First-principles data

Calculations on Ag₆SbPS₆ (space group R3) with rSCAN yield an average volume per atom of 22.0 Å3/atom.